crystal & system & method & remark & result \\
\hline
In-Zn-O in the amorphous phase (In:Zn at. ratio 2:1) & In atom (bonded to 5 O; 3.56 Å from the defect) at an O vacancy holding one H (charge +1; as H on metal; the missing O was bonded to 4 In; nearest metals In at 2.1 Å, In at 2.2 Å, In at 2.6 Å, In at 3.0 Å and In at 3.5 Å) & LAK on r2SCAN geometries & such values missed their lab check, which had only other elements; a learned potential made the glass & ¹¹⁵In quadrupole coupling C_Q (eQV_zz/h) 329 MHz \\
amorphous InGaZnO4 & In atom (bonded to 5 O; 3.80 Å from the defect) at interstitial H (charge -1; as H on metal; nearest metals Zn at 1.7 Å, Ga at 1.7 Å, Ga at 3.1 Å, In at 3.4 Å and In at 3.4 Å) & r²SCAN & such values missed their lab check, which had only other elements; a learned potential made the glass; usually not the lowest form at this charge; includes a lasting rearrangement of the glass & ¹¹⁵In quadrupole coupling C_Q (eQV_zz/h) -154 MHz; EFG asymmetry parameter η 0.27 \\
In-Zn-O in the amorphous phase (In:Zn at. ratio 1:1) & In atom (bonded to 5 O; 2.46 Å from the defect) at an O vacancy holding one H (charge -1; as H on metal; the missing O was bonded to 3 In and 1 Zn; nearest metals In at 1.7 Å, In at 2.3 Å, In at 2.5 Å, In at 2.5 Å and Zn at 3.5 Å) & r²SCAN & such values missed their lab check, which had only other elements; a learned potential made the glass; it may ionize in a larger cell; metals trap two of the electrons, and in HSE06 such forms are almost never as stable as charge +1; the sign means little, as η is near 1 & ¹¹⁵In quadrupole coupling C_Q (eQV_zz/h) 156 MHz; EFG asymmetry parameter η 0.91 \\
amorphous In-Ga-Zn oxide (In:Ga:Zn = 3:1:2) & In atom (with a share of the trapped electrons; neighbours O at 2.10, 2.19, 2.22 and 2.34 Å; nearest metal In at 2.81 Å; 3.29 Å from the defect) at interstitial H (charge -1; as a hydroxyl; nearest metals In at 2.6 Å, In at 2.7 Å, In at 3.0 Å, In at 3.0 Å and In at 3.1 Å) & r²SCAN & such values missed their lab check, which had only other elements; a learned potential made the glass; the structure isn't a minimum in HSE06; it may ionize in a larger cell; metals trap two of the electrons, and in HSE06 such forms are almost never as stable as charge +1; includes a lasting rearrangement of the glass & ¹¹⁵In quadrupole coupling C_Q (eQV_zz/h) -227 MHz; EFG asymmetry parameter η 0.22 \\